Calculations on Cs2AgGeCl5 in Cmc21 with r2SCAN+rVV10 yield a number of 5p electrons per cesium atom in filled states of 6.0, a DOS-weighted average of E − E$_{VBM}$ over occupied Cs 5p states of -7.30 eV, a number of 4d electrons per silver atom in filled states of 9.9, a DOS-weighted average of E − E$_{VBM}$ over occupied Ag 4d states of -1.88 eV, a number of 4s electrons per germanium atom in filled states of 1.9 and a DOS-weighted average of E − E$_{VBM}$ over occupied Ge 4s states of -6.23 eV.

With DFT (r2SCAN), we obtain for rhombohedral CmCoH$_{6}$ in R$\bar{3}$m, rhombohedral a mean net atomic charge of curium from Bader analysis of 1.95 e, an avg. Bader charge (Co) of 0.33 e and an avg. Bader charge (H) of -0.38 e.

With DFT (r2SCAN), we obtain for tetragonal SrLa$_{2}$Zn in P4/mmm, tetragonal a reflectance at a wavelength of 450 nm of 61 %, a reflectance at a wavelength of 550 nm of 55 %, a reflectance at a wavelength of 633 nm of 58 % and a reflectance at a wavelength of 650 nm of 60 %.

With r2SCAN+rVV10 shifted to the HSE06 gap, we obtain for tetragonal YbOBr in P4/nmm, tetragonal a long-wavelength refractive index of 1.96, an electronic part of the relative permittivity (ε$_{el}$) of 3.84, a n at 589 nm of 2.01, a static electronic birefringence of 0.150, a birefringence (λ = 589 nm) of 0.182 and a constringence of 21.

Calculations on orthorhombic C$_{5}$H$_{7}$Cl$_{2}$N$_{5}$ in Pnma, orthorhombic with r2SCAN+rVV10 yield an average electron effective mass of 2.50 m_e.

Calculations on Ca3Mg7Sn4 in C2/m with DFT (r2SCAN) yield a DOS at the Fermi level (SOC included) of 0.31 per eV per atom.

Calculations on orthorhombic La$_{2}$Pd$_{5}$Cu$_{5}$ in Pmmm, orthorhombic with DFT (r2SCAN) (remark: metallic, and in good metals electrons carry most of the heat) yield a ratio of bulk to shear moduli (K/G) of 2.68, a speed of sound (longitudinal) of 4.52 km s⁻¹, a transverse sound velocity of 2.25 km s⁻¹, a mean acoustic wave velocity of 2.53 km s⁻¹, a Debye temperature of 293 K and an amorphous limit of the lattice thermal conductivity of 0.76 W/m·K.

Calculations on orthorhombic SrAuAl$_{4}$ in Cmcm, orthorhombic with DFT (r2SCAN) yield a number of 5d electrons per gold atom in filled states of 9.5, a centre of gravity of the occupied Au 5d states with respect to the Fermi energy of -6.33 eV, a number of 3p electrons per aluminum atom in filled states of 2.3 and a centre of gravity of the occupied Al 3p states with respect to the Fermi energy of -3.24 eV.